With Boltzmann transport at a constant relaxation time (r2SCAN's bands fitted to HSE06's, with spin-orbit coupling), we obtain for Zn2BiSb3 (P41) (temperature: 900, bands: hse06, doping: 19) a thermopower at n = 10¹⁹ cm⁻³ and T = 900 K within the constant scattering time approximation of -478 μV K⁻¹, an electron conductivity effective mass at 900 K and a carrier concentration of 10¹⁹ cm⁻³ of 0.68 m0, a complexity factor at 900 K under 10¹⁹ cm⁻³ electron doping of 2.9, a power factor S²σ at optimal electron doping at 900 K for a relaxation time of 10 fs of 42.9 μW/(cm K²), a best-axis power factor S²σ at optimal electron doping at 900 K for a relaxation time of 10 fs of 57.9 μW/(cm K²) and an n-type power factor anisotropy at 900 K (best-axis peak over worst-axis value at the same doping) of 4.5.

With DD-RSH-CAM with spin-orbit coupling, we obtain for KCuMgSiS4 (Pc, monoclinic) a calculated energy band gap of 4.36 eV.

Calculations on K5TaO4 (P4/nbm, tetragonal) with r²SCAN yield a ρ_calc of 2.65 g/cm3, a decomposition energy (negative if stable) of 85 meV per atom, a cohesive energy of 4.23 eV per atom and an electronic density of states at the Fermi level N(E_F) of 0.16 per eV per atom.

With r²SCAN, we obtain for CoNiBe2 (Fm-3m, cubic) a calculated energy band gap of 0.00 eV.

With r²SCAN, we obtain for calcite-type ScBO3 an enthalpy of formation of -3.27 eV per atom.

Calculations on Se5S (C2, monoclinic) with r2SCAN+D4 yield a modulus of rigidity of 9 GPa and a Young's modulus of 24 GPa.

Calculations on BaAl2O4 (P6322, hexagonal) with r2SCAN+rVV10 yield a bulk modulus K of 97 GPa.

Calculations on BaCu2SiTe4 (Cc, monoclinic) (temperature: 300) with derived from AMSET without the carriers' screening of phonons (r2SCAN's bands fitted to HSE06's, with spin-orbit coupling), and from the phonons' Boltzmann equation (r2SCAN+rVV10) yield a p-type zT_max at 600 K with κ_lat extrapolated from 300 K of 0.69.

Calculations on KGaSb4 (Pnma) with r2SCAN+rVV10 yield an enthalpy of formation of -0.31 eV per atom.

Calculations on Mn2CrTi2O8 (P1) with r2SCAN+U (remark: the magnetic order is undecided) yield a largest atomic magnetic moment of 4.02 Bohr magnetons, a spontaneous magnetization of 0.26 T and a magnetic energy difference ΔE = E_other − E_FM (lowest-energy other order) of -38 meV per magnetic atom.

Calculations on Sr8As5Br (I-4, tetragonal) with HSE06 yield a HSE06 Fermi surface complexity factor for electrons of 1, a HSE06 conduction-band effective mass in the light-mass direction of 0.15 m0, a HSE06 conduction-band effective mass in the heavy-mass direction of 0.35 m0, a minimum vertical separation between the two lowest conduction bands near the CBM (HSE06) of 0.35 eV, an assured Fermi surface complexity factor for electrons from HSE06 of 1 and an assured conduction-band density of states effective mass at the HSE06 level of 0.23 m0.

Calculations on the Ti3InO(111) surface (Pm-3m, cubic) with r²SCAN yield a surface energy γ of 1.42 J/m2.